Simulation summary

O₆PbSnTi₂ in P1, No. 1 by r²SCAN+rVV10 → theoretical density 6.00 g/cm³, E_hull (compound itself excluded from the hull) 37 meV atom⁻¹, atomisation energy per atom 5.93 eV per atom